Calculated properties

Q: What does r2SCAN give for LaNi3Si2 (P6/mmm)?
A: The volume per atom is 14.8 Å3/atom.

Task: estimate the r2SCAN+rVV10 result for PtK2Rb2Se5 (Pmma, orthorhombic).
Answer: volume per atom 28.8 Å3/atom

Task: estimate the r2SCAN result for Mg2Pd3Zn2Pb (P63/mmc).
Answer: volume per atom 16.9 Å3/atom

Q: What does PBE give for GaPtZr (Pnma, orthorhombic)?
A: The volume per atom is 17.9 Å3/atom.